* (100)-oriented NbHfO4 surface (Pmmn), 5.4 Å film: r2SCAN+SOC (remark: doubtful: it includes the strain energy of another functional's geometry) γ_surf 1.47 J/m²
* m-ZrO2, V_O^0 defect (3-fold site), 24-atom cell, Zr-rich: PET-OMat-S+D3(BJ) (machine-learned potential) defect formation energy 1.06 eV